First-principles data

Crystal & Symmetry & Method & Reflectance at 450 nm [%] & Reflectance at 550 nm [%] & Reflectance at 633 nm [%] & Reflectance at 650 nm [%] \\
\hline
Mg$_{2}$VRh$_{3}$ & P4/mmm, tetragonal & r²SCAN & 54 & 55 & 58 & 58 \\
Sc$_{6}$As$_{2}$Te$_{3}$Se & C2/m, monoclinic & r²SCAN & 28 & 28 & 29 & 29 \\
Ca$_{3}$Ni$_{2}$Ga$_{4}$ & C2/m, monoclinic & r²SCAN & 50 & 56 & 58 & 58 \\
Y4Au3Ga & Pmm2 & r²SCAN & 45 & 57 & 58 & 58 \\
nickel diselenide & P$\bar{3}$m1, trigonal & r²SCAN+rVV10 & 62 & 65 & 62 & 62 \\
Ca$_{3}$ScRh$_{8}$ & R3m, rhombohedral & r²SCAN & 64 & 67 & 73 & 74 \\
iridium trioxide & R$\bar{3}$c, rhombohedral & r²SCAN & 51 & 41 & 39 & 40 \\
Zr2Se2S & C2/m & r²SCAN & 23 & 21 & 29 & 32 \\
Nb2Rh3Pd3 & Pmmm & r²SCAN & 65 & 63 & 64 & 64 \\
Zr$_{4}$ZnSi & P4/mcc, tetragonal & r²SCAN & 49 & 54 & 57 & 58 \\
ScPd$_{4}$Au$_{3}$ & I4/mmm, tetragonal & r²SCAN & 62 & 58 & 60 & 61 \\
Ba2Mg15Ag2 & R-3m & r²SCAN & 73 & 76 & 76 & 75 \\
La3Cu2Sn4 & C2/m & r²SCAN & 44 & 44 & 48 & 49 \\
ScNb$_{5}$ & Cmmm, orthorhombic & r²SCAN & 50 & 55 & 65 & 67 \\
Sr3ScNb2O9 & P-3m1 & r²SCAN & 10 & 6 & 4 & 4 \\
Zr$_{4}$ZnC$_{2}$ & Cmcm, orthorhombic & r²SCAN & 39 & 41 & 41 & 42 \\